Computed values

With r²SCAN, we obtain for Li2CaBr4 in C2/m an ε_s of 5.6. With r²SCAN, we obtain for rutile vanadium dioxide (at 4.5 GPa) a theoretical density of 4.805 g/cm3, a mean nearest-neighbour (NN) spacing of 1.903 Å and an average of the 6 shortest interatomic distances from the V site of 1.905 Å. As measured, VO2 (tetragonal, P42/mnm) at ambient pressure has a density of 4.65 g/cm³ (theoretical density). With r²SCAN, we obtain for ZrNbB4 in Pmma (2 + 2 superlattice) a formation enthalpy of -0.90 eV per atom. Calculations on PdAu2InSb in P3m1 (on the lattice of PdNi2InSb) with MACE-MPA-0 (machine-learned potential) (remark: without LO-TO splitting) yield a top zone-centre optical mode of 250 cm^-1. With r²SCAN, we obtain for GaAl6As5Sb2 in R3m a theoretical VBM–CBM gap of 0.57 eV. With r²SCAN, we obtain for Pd4Se in P-421c (-3% biaxial strain in the (001) plane) a length of lattice vector a of 5.114 Å, a lattice parameter c of 5.978 Å, a theoretical density of 10.72 g/cm3, a mean nearest-neighbour (NN) spacing of 2.432 Å, a shortest Se nearest-neighbour distance of 2.432 Å and a longest Se bond length in the first coordination shell of 2.547 Å. When unstrained Pd4Se (P-421c) is measured, the density is 10.74 g/cm³ (pycnometry). When unstrained Pd4Se (tetragonal, P-421c) is measured, a = 5.232, c = 5.647 Å. Calculations on CaCu2Zn3 in P6/mmm with PBEsol+D3(BJ) (remark: doubtful: it includes the strain energy of another functional's geometry) yield a formation enthalpy of -0.19 eV per atom. Calculations on BaIrNiZn in R3m with HSE06 yield a formation enthalpy of -0.18 eV per atom.